Calculated properties

formula	space group	system	functional	remark	result
rutile-phase TiO2 with 3 boron substituted for titanium and 1 interstitial boron for every 12 formula units	-	most favorable arrangement found, P1 symmetry, no external stress	r²SCAN+rVV10	not checked against measurements; the rutile cell is partly reconstructed; the rutile cell can't hold a distortion that may lower it	theoretical VBM–CBM gap 2.75 eV
gaseous In(OH)(Me-amd)2	-	name: bis(N,N'-dimethylacetamidinato)(hydroxo)indium	ωB97X-D3(BJ)	-	maximum N-In-O angle 119 degrees
the reaction CH3OH* → CH2OH* + H* on Ru(0001) precovered with 3.1 Me-amd per nm²	-	1.59 nm² cell, Me-amd: N,N'-dimethylacetamidinate	rev-vdW-DF2	not checked against measurements	reaction energy with each species adsorbed separately -0.21 eV
β-Si3N4(0001) with NH2 at 6.0 × 10¹⁴ cm⁻² and NH at 6.0 × 10¹⁴ cm⁻²	-	reaction Ta-N-H* + TiCl4 → Ta-N-TiCl3* + HCl (next cycle's ligand exchange; following N-H* + TaCl5 → N-TaCl4* + HCl and then N-TaCl4* + NH3 → N-TaCl3(NH2)* + HCl and then N-TaCl3(NH2)* + NH3 → N-TaCl2(NH2)2* + HCl and then N-TaCl2(NH2)2* + NH3 → N-TaCl(NH2)3* + HCl and then N-TaCl(NH2)3* + NH3 → N-Ta(NH2)4* + HCl; the grafted Ta is bonded to one NH of the surface), 1.50 nm² supercell	RPBE//r²SCAN+rVV10	r2SCAN+rVV10 missed its lab check on barriers; a higher saddle may lie on the way; the saddle covers only a later part of the step; the saddle covers only part of the step	reverse barrier height measured from the adsorbed product state 0.06 eV
WC	P-6m2, no. 187	potassium impurity atoms dissolved, chemical potentials bounded by the elemental phases or spontaneous vacancy formation, competing compounds not considered	r2SCAN meta-GGA	this method missed its lab check; may not be converged with the cell's size; this route is in doubt	equilibrium activation energy for diffusion by the W vacancy mechanism, relative to its most stable site (W-rich limit) 8.47 eV; equilibrium activation energy for diffusion by the W vacancy mechanism, relative to its most stable site (C-rich limit) 8.01 eV
interstitial H in amorphous In-Al-Zn-O with an In:Al:Zn atomic ratio of 3:1:2	-	site average, O bonded to 2×In + 2×Zn	r2SCAN meta-GGA	a learned potential made the glass; not checked against measurements	energy relative to the mean O site, charge state +1 -0.01 eV
amorphous oxide with a metal composition of In:Ga:Zn = 1:1:4	-	Zn atom (neighbours O at 1.96, 1.97 and 2.04 Å; H at 1.59 Å; nearest metal Zn at 3.02 Å; 1.59 Å from the defect) at interstitial H (charge -1; as H on metal; nearest metals Zn at 1.6 Å, Ga at 2.2 Å, Ga at 2.6 Å, Ga at 3.0 Å and Zn at 3.1 Å)	LAK ΔSCF on r²SCAN geometries	not checked against measurements; a learned potential made the glass; usually not the lowest form at this charge; includes a lasting rearrangement of the glass; without the cell's charged background, about 0.2 eV higher per unit of positive charge	Zn 2p core-level binding energy shift relative to the Zn average in the defect-free film -0.19 eV
bare monoclinic HfO2(001)	-	surface O atom (bonded to 2 Hf, and to O of the adsorbate; 0.3 Å below the adsorbate-free surface's top heavy atom) beside adsorbed atomic O, coverage 0.95 per nm²	r²SCAN on r²SCAN+rVV10 geometries	the surface is metastable, as it has a lower form; less sure, as electrons probably drifted into a level that the hole pulls down	Bader charge on O in the core-hole state, including the charge of the hole -0.41 e
wurtzite AlN	P63mc	Ge on Al's site next to a vacancy of N, net spin 1 μB at charge -1 and 0 μB at charge -2, in a metastable form at charge -1	DD-r²SCAN	one charge is never the lowest (negative U); a lower electronic state was found; such values missed their lab check	E(q = -1, R_eq of q = -2) − E(q = -1, R_eq of q = -1) 0.99 eV; Huang–Rhys factor on the q = -1 potential energy surface, starting from the q = -2 structure 30; accepting-mode phonon energy ħΩ for charge state -1, along the -1/-2 configuration coordinate 28 meV; E(q = -2, R_eq of q = -1) − E(q = -2, R_eq of q = -2) 1.07 eV; Huang–Rhys factor on the q = -2 potential energy surface, starting from the q = -1 structure 32; accepting-mode phonon energy ħΩ for charge state -2, along the -1/-2 configuration coordinate 29 meV
HCOOH* → HCO* + OH* on the Ir(111) surface with 1.2 (EtCp) nm⁻² preadsorbed	-	surface cell area 1.61 nm²	optB88-vdW//rev-vdW-DF2	not checked against measurements	reaction energy with each species adsorbed separately 0.02 eV
Ti	P63/mmc, no. 194	free-standing (0001) slab, 3.94 nm thick,, 17-layer slab at 300 K, current in the [11-20] direction, from site projections within atomic spheres	r2SCAN meta-GGA	magnetic here, unlike the bulk, perhaps spuriously; functionals differ widely on its moments	percentage of ballistic conductance due to states more than 75% localized within 5 Å of the surface 4 %
reaction of TaI5 with SiHCl3 to form Ta(SiCl3)I4 and HI in the gas phase	-	-	PW6B95-D3(BJ)//ωB97X-D3(BJ)	not checked against measurements	ΔH‡ (298 K, singlet path, vs. separated reactants) 95.1 kJ/mol
HF-induced splitting of SiF3-NHSi(CH3)3 (SiCN model cluster) at its Si–N bond under aqueous conditions	-	extra explicit waters: 3, etchant: 1 M, mechanism: associative	LC-ωPBE-D3(BJ)/SMD//B3LYP-D4	this method missed its lab check; ωB97M-V's Si-N barriers are far below those from measured etch rates	ΔG‡(25 °C, largest rise from reactants or any earlier minimum) 70.0 kJ/mol; log10 of the pseudo-first-order Eyring rate constant per bond in s⁻¹ at 25 °C and 1 mol/L etchant 0.5
bare NiAl(110)	-	ordered monolayer of the thiol C6HF5S (R-SH → RS* + ½ H2, R = pentafluorophenyl)	optB88-vdW on rev-vdW-DF2 geometries	not checked against measurements; a small difference, which magnifies errors	ΔE_rxn per additional molecule for a coverage change from 2.89 to 3.46 nm⁻² (exothermic if negative) -1.7 eV; ΔE_rxn per additional molecule for a coverage change from 3.46 to 4.33 nm⁻² (exothermic if negative) -0.9 eV
amorphous oxide with a metal composition of In:Ga:Zn = 10:1:1	-	In atom (bonded to 5 O and 1 H; to 5 O without the defect; 2.20 Å from the defect) at interstitial H (charge -1; as H on metal; nearest metals In at 1.9 Å, In at 2.2 Å, Ga at 2.9 Å, Zn at 2.9 Å and In at 3.1 Å)	r2SCAN meta-GGA	such values missed their lab check, which had only other elements; a learned potential made the glass; usually not the lowest form at this charge	¹¹⁵In NQCC (C_Q) -185 MHz; asymmetry parameter η of the electric field gradient tensor 0.64
gaseous W(OH)	-	name: hydroxotungsten	binary-encounter-Bethe (BEB) theory on G0W0 levels//ωB97X-D3(BJ)	not checked against measurements; a ground state's spin is unsure	total electron impact ionisation cross-section at 50 eV 9.09 Å²; total electron impact ionisation cross-section at 70 eV 9.14 Å²; total electron impact ionisation cross-section at 100 eV 8.64 Å²; total electron impact ionisation cross-section at 200 eV 6.71 Å²; total electron impact ionisation cross-section at 500 eV 3.92 Å²; total electron impact ionisation cross-section at 1000 eV 2.37 Å²